{"formula": "CaCrO4", "sg": "I41/amd", "case": "at 2.5 GPa", "xc": "DFT (PBEsol)", "remark": "without LO-TO splitting", "ω_max(Γ) [cm^-1]": 956}
{"formula": "orthorhombic ZnHgBeTe3", "sg": "Imm2, No. 44", "xc": "HSE06 hybrid DFT", "remark": "without LO-TO splitting", "ω_max(Γ) [cm^-1]": 448}
{"formula": "monoclinic ordered Ba0.5Sr0.5ScSe3", "sg": "Cm, No. 8", "case": "fixed BaSrSc2Te6 cell", "xc": "DFT (PBEsol)", "remark": "without LO-TO splitting", "ω_max(Γ) [cm^-1]": 243}
{"formula": "cubic ZrNiF6", "sg": "Fm-3m, No. 225", "xc": "PBE0-1/3", "remark": "without LO-TO splitting", "ω_max(Γ) [cm^-1]": 678}
{"formula": "tetragonal Ba2SeH2", "sg": "I4/mmm, No. 139", "xc": "HISS", "remark": "without LO-TO splitting", "ω_max(Γ) [cm^-1]": 882}
{"formula": "monoclinic ordered SnPtS3.5Te0.5", "sg": "Cm, No. 8", "xc": "HSE06 hybrid DFT", "remark": "without LO-TO splitting", "ω_max(Γ) [cm^-1]": 345}
{"formula": "tetragonal InTi2LuC", "sg": "P4/mmm, No. 123", "xc": "PET-OMat-S (machine-learned potential)", "remark": "without LO-TO splitting", "ω_max(Γ) [cm^-1]": 578}
{"formula": "AcGaF6", "sg": "R-3m", "case": "at 12 GPa", "xc": "DFT (PBEsol)", "remark": "without LO-TO splitting", "ω_max(Γ) [cm^-1]": 634}
{"formula": "rhombohedral ordered In0.375Ga0.625P0.25As0.75", "sg": "R3m, No. 160", "case": "sheared by +3.6% between the [1-100] and [0001] axes", "xc": "r2SCAN meta-GGA", "remark": "without LO-TO splitting", "ω_max(Γ) [cm^-1]": 363}
{"formula": "hexagonal AgYGe", "sg": "P63mc, No. 186", "xc": "r2SCAN meta-GGA", "remark": "without LO-TO splitting", "ω_max(Γ) [cm^-1]": 199}
{"formula": "monoclinic Nb6C5", "xc": "PET-OMAD-S (machine-learned potential)", "remark": "without LO-TO splitting", "ω_max(Γ) [cm^-1]": 687}
{"formula": "monoclinic ZnCu2SiSSe3", "sg": "Cm, No. 8", "case": "ε_biax = +1.6% in the (001) plane, all other strains zero", "xc": "r2SCAN meta-GGA", "remark": "without LO-TO splitting", "ω_max(Γ) [cm^-1]": 436}
{"formula": "tetragonal Ni4CuRh3", "sg": "P4/mmm, No. 123", "xc": "r2SCAN meta-GGA", "remark": "without LO-TO splitting", "ω_max(Γ) [cm^-1]": 272}
{"formula": "rhombohedral NbScP2", "sg": "R-3m, No. 166", "case": "fixed ScZrP2 cell", "xc": "DFT (PBEsol)", "remark": "without LO-TO splitting", "ω_max(Γ) [cm^-1]": 338}
{"formula": "trigonal Nb2C", "sg": "P-3m1, No. 164", "case": "uniaxial strain ∥ [0001]: -1.2%", "xc": "DFT (PBEsol)", "remark": "without LO-TO splitting", "ω_max(Γ) [cm^-1]": 637}
{"formula": "tetragonal Pb3CGe2", "sg": "I-4m2, No. 119", "xc": "MACE-MPA-0 (machine-learned potential)", "remark": "without LO-TO splitting", "ω_max(Γ) [cm^-1]": 346}